When Ca2ZnAl [Fm-3m, No. 225] is calculated with r2SCAN, the shear modulus μ is 23.7 GPa, the E is 59.0 GPa, the transverse contraction ratio is 0.24, the D_calc is 2.84 g/cm³, the B is 38.2 GPa and the universal anisotropic index is 3.3.